HSE06 run on RbAuO2 (No. 63) finished: calculated energy band gap = 3.28 eV
DD-RSH-CAM run on Zn2SeTe (P-4m2) finished: calculated energy band gap = 2.18 eV [measured: ZnSe0.5Te0.5 (alloy, F-43m): band gap 2.12 eV]
LC-ωPBE run on NaPSe2 (R-3m) finished: calculated energy band gap = 5.10 eV
HSE06 run on ordered NaIn0.5Al0.5Se0.5S1.5 (No. 1) finished: calculated energy band gap = 3.53 eV